Calculated properties

Q: What does r2SCAN+rVV10 on r2SCAN geometries give for a single Al impurity atom in H-free SiOC glass with 9% C (Fermi level at mid-gap) (remark: not checked against measurements; the glass is a bond-switching model)?
A: The most stable charge state is 1 e.

Task: estimate the rev-vdW-DF2 result for the band of the antisymmetric C-H stretch of CH2 bonded to C and S (mixed with the antisymmetric C-H stretch of CH3 bonded to C; one mode per cell) at the reacting site after the step EtSH → SEt* + H* (EtSH dissociates at a bond to H) on bare Ru(0001) (1.0 nm² cell) (remark: the product may have lower forms).
Answer: d<sub>avg</sub> of the bonds involved in the stretching mode 1.102 Å